Computed values

According to RPBE, regular network Zn-O bond near the interface of a-InGaZnO4 with an a-SiO2 overlayer (0.6 Å into the amorphous SiO2 from interface 1, total charge 0, reaction: Zn-O + HF → Zn-F + H-O) (remark: one path at one site in one model; no saddle lies above both ends; not checked against measurements) has a ΔE_TS vs. neutral site + HF(g) of 1.70 eV.